DFT results

Q: What does r2SCAN give for Ca2FeRh3 (R-3m) (remark: not the ground state)?
A: The computed band gap is 0.00 eV.

Task: estimate the HSE06+D3(BJ) result for C12Cl8AuN5O3 (C2).
Answer: computed band gap 2.28 eV

Task: estimate the HSE06 result for Mn2GaAl (P4/mmm).
Answer: computed band gap 0.00 eV

Task: estimate the HSE06 result for Ta3CoBi (P2_1/m, No. 11) (in the Zr3CoBi lattice).
Answer: computed band gap 0.00 eV

Q: What does TASK give for C4H6N2O4 (P-1, No. 2) (at 3 GPa)?
A: The computed band gap is 3.67 eV.

Task: estimate the HSEsol result for NbMoC2 (P-62m, No. 189).
Answer: computed band gap 0.00 eV

Task: estimate the HSE06@PBE result for Rb2AgBiBr6 (Fm-3m, No. 225) (ε = +2% along [111], all other strain components zero).
Answer: computed band gap 2.16 eV

Q: What does HSE12s give for Sc3Au2Hg (P4/mmm)?
A: The computed band gap is 0.00 eV.

Task: estimate the HSE06 result for Ca2AuO2Cl (R-3m) (-2% biaxial strain in the (0001) plane).
Answer: computed band gap 3.94 eV

Task: estimate the HSE06 result for MgCdHg2Se4 (P-1, No. 2) ((010) plane strained biaxially by +2.4%).
Answer: computed band gap 2.09 eV

Q: What does HSE06+D3(BJ) give for TiPt2Se3Te3 (P3m1, No. 156) (in the HfPt2Se3Te3 lattice)?
A: The computed band gap is 0.00 eV.

Q: What does HSE06 give for NaMg2AlSeS3 (Cm, No. 8)?
A: The computed band gap is 4.11 eV.

Q: What does HSE06 give for CdSrSc4O8 (P-31m, No. 162)?
A: The computed band gap is 2.01 eV.

Q: What does PBEsol give for Hf3Zr3GeSi2 (P-62m, No. 189) ((11-20) plane strained biaxially by +0.5%)?
A: The computed band gap is 0.00 eV.

Q: What does r2SCAN give for SrCaPd2CuGe3 (P1, No. 1)?
A: The computed band gap is 0.00 eV.

Task: estimate the SCAN result for Ba2Ga2O5 (Ima2, No. 46) (in the Ba2In2O5 lattice).
Answer: computed band gap 0.86 eV